[HSE06] D022 TaAl3 (I4/mmm), Re substituting for Ta, 1 in 9: electronic DOS in a window of about ±0.4 eV centered on the Fermi energy = 0.180 states/eV per atom
[r²SCAN] MgV2O4 (No. 141), Zn atom occupying a vanadium lattice site, substituted fraction x = 1/8: electronic DOS in a window of about ±0.4 eV centered on the Fermi energy = 0.409 states/eV per atom, spin polarization near the Fermi level = 7.12 %, net spin magnetization integrated over the cell = 1.265 μ_B, largest local magnetic moment (spin contribution) = 1.576 μ_B
[r²SCAN] WSi4C5 (No. 160), P atom occupying a C lattice site (site 1 of 5), 6.67% P doping: electronic DOS in a window of about ±0.4 eV centered on the Fermi energy = 0.210 states/eV per atom
[HSE06] CuGeAsS (No. 160): electronic DOS in a window of about ±0.4 eV centered on the Fermi energy = 0.020 states/eV per atom